Computed values

crystal  system  theory  remark  lower bound on log10(r<sub>uptake</sub> on Cu(111) / r<sub>uptake</sub> on AlN) at 150 °C  lower bound on log10(r<sub>uptake</sub> on Cu(111) / r<sub>uptake</sub> on AlN) at 350 °C
bare Cu(111) versus AlN(0001), with NH<sub>2</sub> on three in four of the top Al atoms and NH<sub>3</sub> on the rest  initial uptake of (cyclopentadienyl)trimethoxohafnium with no inhibitor, partial pressure of the precursor: 10 Pa  transition-state theory on optB88-vdW//r²SCAN+rVV10 (no better than guessing on published processes)  r2SCAN+rVV10 missed its lab check on sticking probabilities; first steps on ideal surfaces, not a film's selectivity; the limits are for a further step that takes 1 s or no time; this approach missed its lab check on selectivity; uptake on AlN may be too low  9.1  5.5